{"compound": "Si-I", "system": "Au–Cr complex (Au_Si–Cr_i), charge -1, spin 2, about Cs symmetry", "method": "r²SCAN on HSE06 geometries", "remark": "sensitive to the k-mesh", "total net spin on gold atoms [electrons]": -0.10, "total net spin on chromium atoms [electrons]": 3.45, "total net spin on silicon atoms [electrons]": 0.65}